r2SCAN+rVV10 run on polar orthorhombic (Pca21) Hf0.5Zr0.5O2 with S on 6.25% of the anion sites, stress-free, one quasi-random Hf16Zr16O60S4 cell, single domain, axis 1 the long one and 3 along the polarization as counted from fluorite (remark: not checked against measurements) finished: piezoelectric coefficient d33 = -4.8 pm/V, piezoelectric coefficient d31 = -0.4 pm/V, piezoelectric coefficient d32 = -2.6 pm/V, piezoelectric coefficient d15 = -1.0 pm/V, piezoelectric coefficient d24 = 13.4 pm/V, d33,f (clamped film, along c) = -5.94 pm/V
GGA-PBEsol run on wurtzite AlN with Er on 50% of the cation sites, stress-free, one quasi-random Al24Er24N48 cell, single domain (remark: the same calculation in r2SCAN+rVV10 missed its lab check) finished: piezoelectric coefficient d33 = 41.3 pm/V, piezoelectric coefficient d31 = -16.5 pm/V, piezoelectric coefficient d15 = -2.9 pm/V, d33,f (clamped film, along c) = 17.12 pm/V
r2SCAN+rVV10 run on wurtzite Al0.67Sc0.33N with Ca on 2.08% of the cation sites and Ti on 2.08% of the cation sites, stress-free, one quasi-random Al30Sc16TiCaN48 cell, single domain (remark: this method missed its lab check) finished: piezoelectric coefficient d33 = 25.9 pm/V, piezoelectric coefficient d31 = -9.2 pm/V, piezoelectric coefficient d15 = -2.4 pm/V, d33,f (clamped film, along c) = 13.38 pm/V
r²SCAN run on polar orthorhombic Hf0.75Zr0.25O2 (S.G. 29, Pca21), 1.56% O site vacancies, uncompensated, stress-free, one quasi-random Hf24Zr8O63 cell, single domain, axis 1 the long one and 3 along the polarization as counted from fluorite (remark: not checked against measurements) finished: piezoelectric coefficient d33 = -2.3 pm/V, piezoelectric coefficient d31 = -3.3 pm/V, piezoelectric coefficient d32 = -1.9 pm/V, piezoelectric coefficient d15 = -3.0 pm/V, piezoelectric coefficient d24 = 7.0 pm/V, d33,f (clamped film, along c) = -3.81 pm/V
DFT-LDA run on wurtzite AlN co-doped with Zn (25% of cation sites) and Hf (25% of cation sites), stress-free, one quasi-random Al24Zn12Hf12N48 cell, single domain (remark: the same calculation in r2SCAN+rVV10 missed its lab check) finished: piezoelectric coefficient d33 = 31.5 pm/V, piezoelectric coefficient d31 = -11.2 pm/V, piezoelectric coefficient d15 = -3.6 pm/V, d33,f (clamped film, along c) = 16.11 pm/V
DFT-LDA run on wurtzite AlN doped with Zr (6.25% of cation sites), charge-compensated by cation vacancies (2.08% of cation sites), stress-free, one quasi-random Al44Zr3N48 cell, single domain (remark: the same calculation in r2SCAN+rVV10 missed its lab check) finished: piezoelectric coefficient d33 = 10.2 pm/V, piezoelectric coefficient d31 = -3.7 pm/V, piezoelectric coefficient d15 = -3.0 pm/V, d33,f (clamped film, along c) = 7.36 pm/V
GGA-PBEsol run on wurtzite GaN with Mg on 25% of the cation sites and Nb on 12.5% of the cation sites, stress-free, one quasi-random Ga30Mg12Nb6N48 cell, single domain (remark: the same calculation in r2SCAN+rVV10 missed its lab check) finished: piezoelectric coefficient d33 = 7.7 pm/V, piezoelectric coefficient d31 = -3.1 pm/V, piezoelectric coefficient d15 = -3.6 pm/V, d33,f (clamped film, along c) = 5.25 pm/V
r²SCAN run on polar orthorhombic (Pca21) ZrO2 with Gd on 6.25% of the cation sites and Nb on 6.25% of the cation sites, stress-free, one quasi-random Zr28Gd2Nb2O64 cell, single domain, axis 1 the long one and 3 along the polarization as counted from fluorite (remark: not checked against measurements) finished: piezoelectric coefficient d33 = -2.2 pm/V, piezoelectric coefficient d31 = -5.2 pm/V, piezoelectric coefficient d32 = -3.0 pm/V, piezoelectric coefficient d15 = -4.3 pm/V, piezoelectric coefficient d24 = 10.0 pm/V, d33,f (clamped film, along c) = -4.58 pm/V
DFT-LDA run on polar Pca2₁ Hf0.5Zr0.5O2 with cation-site fractions of 6.25% Al and 3.12% W, stress-free, one quasi-random Zr15Hf14Al2WO64 cell, single domain, axis 1 the long one and 3 along the polarization as counted from fluorite (remark: not checked against measurements; uncertain, as one strain is very soft) finished: piezoelectric coefficient d33 = -3.0 pm/V, piezoelectric coefficient d31 = -3.3 pm/V, piezoelectric coefficient d32 = -2.2 pm/V, piezoelectric coefficient d15 = -3.5 pm/V, piezoelectric coefficient d24 = 9.5 pm/V
HSE run on wurtzite ZnO with Al on 12.5% of the cation sites and compensating vacancies on 6.25% of the cation sites, stress-free, one quasi-random Zn39Al6O48 cell, single domain (remark: the same calculation in r2SCAN+rVV10 missed its lab check) finished: piezoelectric coefficient d33 = 11.0 pm/V, piezoelectric coefficient d31 = -5.2 pm/V, piezoelectric coefficient d15 = -9.3 pm/V, d33,f (clamped film, along c) = 6.23 pm/V
r²SCAN run on wurtzite GaN co-doped with Be (8.33% of cation sites) and Ge (8.33% of cation sites), stress-free, one quasi-random Ga40Be4Ge4N48 cell, single domain (remark: the same calculation in r2SCAN+rVV10 missed its lab check) finished: piezoelectric coefficient d33 = 2.0 pm/V, piezoelectric coefficient d31 = -1.1 pm/V, piezoelectric coefficient d15 = -2.3 pm/V, d33,f (clamped film, along c) = 1.52 pm/V
GGA-PBEsol run on lanthanum-doped Hf0.75Zr0.25O2 in the polar Pca2_1 phase, La on 12.5% of cation sites with compensating V_O on 3.12% of O sites, stress-free, one quasi-random Hf21Zr7La4O62 cell, single domain, axis 1 the long one and 3 along the polarization as counted from fluorite (remark: not checked against measurements; uncertain, as one strain is very soft; functionals disagree widely) finished: piezoelectric coefficient d33 = 1.0 pm/V
GGA-PBEsol run on polar orthorhombic (Pca21) Hf0.75Zr0.25O2 with Sc on 6.25% of the cation sites and compensating vacancies on 1.56% of the O sites, stress-free, one quasi-random Hf23Zr7Sc2O63 cell, single domain, axis 1 the long one and 3 along the polarization as counted from fluorite (remark: not checked against measurements) finished: piezoelectric coefficient d33 = -1.8 pm/V, piezoelectric coefficient d31 = -2.1 pm/V, piezoelectric coefficient d32 = -2.2 pm/V, piezoelectric coefficient d15 = -2.3 pm/V, piezoelectric coefficient d24 = 8.2 pm/V, d33,f (clamped film, along c) = -3.20 pm/V
HSE run on polar o-HfO2 with 6.25% of the cations replaced by Sn, stress-free, one quasi-random Hf30Sn2O64 cell, single domain, axis 1 the long one and 3 along the polarization as counted from fluorite (remark: not checked against measurements) finished: piezoelectric coefficient d33 = -2.7 pm/V, piezoelectric coefficient d31 = -7.8 pm/V, piezoelectric coefficient d32 = -1.2 pm/V, piezoelectric coefficient d15 = -5.8 pm/V, piezoelectric coefficient d24 = 4.3 pm/V, d33,f (clamped film, along c) = -4.45 pm/V
r²SCAN run on wurtzite Al0.83Sc0.17N with Lu on 16.7% of the cation sites, stress-free, one quasi-random Al32Sc8Lu8N48 cell, single domain (remark: the same calculation in r2SCAN+rVV10 missed its lab check) finished: piezoelectric coefficient d33 = 17.3 pm/V, piezoelectric coefficient d31 = -6.7 pm/V, piezoelectric coefficient d15 = -2.8 pm/V, d33,f (clamped film, along c) = 9.77 pm/V
r²SCAN run on wurtzite GaN with Mg on 16.7% of the cation sites and Si on 16.7% of the cation sites, stress-free, one quasi-random Ga32Mg8Si8N48 cell, single domain (remark: the same calculation in r2SCAN+rVV10 missed its lab check) finished: piezoelectric coefficient d33 = 3.2 pm/V, piezoelectric coefficient d31 = -1.6 pm/V, piezoelectric coefficient d15 = -2.9 pm/V, d33,f (clamped film, along c) = 2.38 pm/V